Calculated properties

Formula; System; Theory; net spin magnetic moment m_s at defect charge +2 [μ_B]; net spin magnetic moment m_s at defect charge +1 [μ_B]; net spin magnetic moment m_s at defect charge 0 [μ_B]; net spin magnetic moment m_s at defect charge -1 [μ_B]
sapphire (aluminum(III) oxide); defect pair of Al-site La and Al-site La; HSE; 2; 1; 0; 1